{"formula": "Cl", "sg": "P21/c", "xc": "PBEsol+D3", "calculated minimum vertical band gap [eV]": 2.045}
{"formula": "AcFeO₆I", "sg": "P312, no. 149", "xc": "hybrid DFT (HSE06)", "maximum local spin moment [Bohr magnetons]": 4.111}
{"formula": "In₆Rh₂Pt", "sg": "P3̄m1, no. 164", "case": "constrained to the Mg₆Rh₂Pt lattice", "xc": "DFT (r2SCAN)", "mean nearest-neighbor separation [Å]": 2.650, "avg. 1NN shell distance (In site) [Å]": 2.920}
{"formula": "layered LiNbO₂", "case": "+3% strain along [11̄00], no Poisson relaxation", "xc": "B3PW91", "calculated minimum vertical band gap [eV]": 2.577}
{"formula": "Sc₅MnPd₄", "sg": "P4/mmm, no. 123", "xc": "r²SCAN+rVV10", "calculated energy band gap [eV]": 0.00}
{"formula": "Ag4CuNiSn2", "sg": "Pm", "case": "-1% uniaxial strain along [100]", "xc": "DFT (r2SCAN)", "length of lattice vector a [Å]": 5.185, "cell parameter along the b axis [Å]": 4.540, "c [Å]": 5.805, "ρ [g/cc]": 9.630, "mean nearest-neighbor separation [Å]": 2.700, "shortest Cu nearest-neighbour distance [Å]": 2.668}
{"formula": "BaRhSbO₆", "sg": "P3̄1c, no. 163", "xc": "MACE-MPA-0 (machine-learned potential)", "remark": "without LO-TO splitting", "highest optical phonon frequency at Γ [cm^-1]": 596}
{"formula": "Pt3TaTeSe7", "sg": "Pm", "xc": "HSE06+D3(BJ)", "volume per atom [Å^3/atom]": 20.7}